First-principles data

We ran r2SCAN on N_O defect near the interface between amorphous Al2O3 and the amorphous InGaZnO4 beneath it (3-coordinated site (all Al) in amorphous Al2O3, 1.4 Å away from interface 2) (remark: one site in one model; the same calculation in HSE06 missed its lab check) and found that its transition level above valence band of amorphous InGaZnO4 (0/-1) is 1.34 eV.